At the r²SCAN level, the (0001) surface of FeRh4Si2 in R-3m (ending in Rh over Si) shows a μ_loc (topmost Rh atoms) of 0.39 μB and a μ_loc (topmost Fe atoms) of 3.31 μB.
At the r²SCAN+rVV10 level, the CsUZrTe₅(010) surface in Pmma (outermost layer half a plane of Cs, subsurface 2 Te) shows a μ_loc (topmost U atoms) of 2.34 μB.